crystal	system	functional	remark	reactive adsorption energy from the gas (negative if exothermic) [eV]
ZrCl4 adsorbate on a GaN(10-10) slab whose top Ga each carry one F and whose top N each carry one H	coverage 1.01 per nm², reacted: ZrFCl4 (with F from the surface, on F and Ga)	RPBE-D3//r2SCAN+rVV10	not checked against measurements; other products may be lower	-1.34
MeOH adsorbed on bare amorphous Al2O3	coverage 0.90 per nm², reacted: split into CH3O (on Al) and H (on O), 1 O-H bond opened	ωB97M-V//r2SCAN+rVV10	not checked against measurements; one small patch, and a learned potential made the glass; other products may be lower	-2.13
enol-form hfacH on a clean MgO(100) surface	coverage 0.71 per nm², reacted: split into C5HO2F6 (on Mg) and H (on O), 1 O-H bond opened	HSE06-D3//r2SCAN+rVV10	not checked against measurements; other products may be lower	-2.12
Ta(NMe2)5 adsorbed on bare monoclinic HfO2(001)	coverage 0.95 per nm², reacted: split into TaC8H24N4 (on Hf and O) and C2H6N (on Hf), 1 Ta-N bond opened	HSE06-D3//r2SCAN+rVV10	not checked against measurements; the clean slab may have lower forms; other products may be lower	-3.17
SiMe4 adsorbed on bare β-Si3N4(0001)	coverage 0.67 per nm², reacted: split into SiC4H9 (on Si) and 3 × H (on N), 3 C-H bonds opened	rev-vdW-DF2//r2SCAN+rVV10	not checked against measurements; the surface is metastable, as it has a lower form; other products may be lower	-7.15
atomic N adsorbed on AlN(10-10), with one NH2 on each top Al and one H on each top N	coverage 1.08 per nm², reacted: N2H2 (with NH2 from the surface, on Al)	rev-vdW-DF2//r2SCAN+rVV10	not checked against measurements; other products may be lower	-2.84
hexafluoroacetylacetone (enol) adsorbed on Ge(100)-(2×1), with one OH and one H on each dimer, and every OH on the same side of the row	coverage 0.78 per nm², reacted: C5H3O3F6 (with OH from the surface, on Ge)	r2SCAN+rVV10	not checked against measurements; other products may be lower	-0.92
ClF3 on 1 ML Cl-capped Si(111) (one Cl atop each top Si)	coverage 0.87 per nm², reacted: split into Cl (on Si), 2 × F (on Si) and SiFCl2 (with Cl2Si from the surface, unbound), 3 Cl-F bonds opened	rev-vdW-DF2//r2SCAN+rVV10	not checked against measurements; other products may be lower	-8.53